{"compound": "In4C2TeSe", "space_group": "R3m, #160", "method": "PET-OMAD-S (machine-learned potential)", "average volume per atom [Å³ per atom]": 23.1}